Simulation summary

Crystal & Symmetry & System & Functional & Remark & Substitutional energy [eV] \\
\hline
V3Co & Pm-3n & Cu substituting for Co, 1 in 8 & MACE-MPA-0 (machine-learned potential) & - & 1.2 \\
CsSiTe3 & Cc & Bi substituting for Si (site 1 of 2), 1 in 8 & HSE06 hybrid DFT & doubtful: it includes the strain energy of another functional's geometry & 1.1 \\
B1 Ga1 P2 & P$\bar{4}$m2, #115 & P-site Se (SeP), 1 out of 16 & DFT (PBEsol) & - & 1.0 \\
Se2 Zr1 & P4/nmm, #129 & Se-site Sb (SbSe) (8-fold site), 1 out of 16 & DFT (PBEsol) & doubtful: it relaxed to a cell whose proportions differ from the given one's by over 8% & 1.6 \\
γ-MoC & - & Mo-site Cr (CrMo), 1 out of 18 & r2SCAN meta-GGA & - & 1.0 \\
Cu1 Rh1 Se4 & P2/m, #10 & Cu-site Mn (MnCu), 1 out of 4 & r2SCAN+rVV10 & doubtful: it includes the strain energy of another functional's geometry & -1.1 \\
Ca4 N8 Ta1 Zr3 & R$\bar{3}$m, #166 & Zr-site W (WZr), 1 out of 6 & r2SCAN meta-GGA & - & 3.9 \\
Ni1 V3 & Pm$\bar{3}$n, #223 & Ni-site Cd (Cd$_\text{Ni}$), 1 out of 8 & DFT-LDA & doubtful: it includes the strain energy of another functional's geometry & 2.2 \\
Ti2Cu3Al & P63/mmc & Ga substituting for Al, 1 in 6 & r2SCAN meta-GGA & - & 0.0 \\
CdInSbSe & R3m & Al substituting for Cd, 1 in 7 & r2SCAN+SOC & doubtful: it includes the strain energy of another functional's geometry & 0.6 \\
D022 NbAl$_3$ & - & Al-site Rh (RhAl) (site 2 of 2), 1 out of 27 & r2SCAN meta-GGA & - & 0.2 \\
Al8 Mg1 Sr3 & R3m, #160 & Al-site Tl (TlAl) (site 2 of 4), 1 out of 32 & AM05 & doubtful: it includes the strain energy of another functional's geometry & 0.1 \\
N2 Sc1 Y1 & C2, #5 & N-site P (PN) (site 1 of 3), 1 out of 24 & rev-vdW-DF2 & doubtful: it includes the strain energy of another functional's geometry & 2.6 \\
NbMoAlC & P63mc & V substituting for Mo, 1 in 8 & r2SCAN+rVV10 & - & -0.8 \\
6H-BaFeO$_3$ & P6$_3$/mmc, #194 & Fe-site Ru (RuFe) (site 2 of 2), 1 out of 6 & r2SCAN meta-GGA & doubtful & 0.6 \\
Ag3 Pt1 & I4/mmm, #139 & Ag-site Au (AuAg) (site 1 of 2), 1 out of 24 & r2SCAN+D3(BJ)-ATM & - & -0.1 \\
Ba2 Bi2 O7 & Imma, #74 & Ba-site Rb (RbBa) (site 2 of 2), 1 out of 8 & r2SCAN meta-GGA & - & 5.0 \\
corundum-type Ti$_2$O$_3$ & R$\bar{3}$c, #167 & Ti-site Li (LiTi), 1 out of 16 & BEEF-vdW & - & -0.2 \\
Mg1 Pd9 Ta2 & P4/mmm, #123 & Ta-site Mo (MoTa), 1 out of 8 & r2SCAN meta-GGA & - & 1.9 \\
Au1 Pt5 & P4/mmm, #123 & Pt-site Al (AlPt) (site 3 of 3), 1 out of 20 & MS0 & doubtful: it includes the strain energy of another functional's geometry & -3.3 \\
C2 Nb3 P2 Ti1 & P3m1, #156 & P-site Se (SeP) (next to 3 Nb and 3 Ti), 1 out of 8 & DFT (PBEsol) & - & 0.3 \\
Al1 Mg4 Sn1 & P4/mmm, #123 & Al-site Hg (HgAl), 1 out of 4 & HSE06 hybrid DFT & doubtful: it includes the strain energy of another functional's geometry & -0.9 \\
L12-ordered Au$_3$Cu & - & Cu-site Rh (RhCu), 1 out of 8 & vdW-DF3-opt1 & doubtful: it includes the strain energy of another functional's geometry & 0.7 \\
Ag3 Cr1 S4 & I$\bar{4}$2m, #121 & S-site Sb (SbS), 1 out of 16 & TM & doubtful: it includes the strain energy of another functional's geometry & 1.4 \\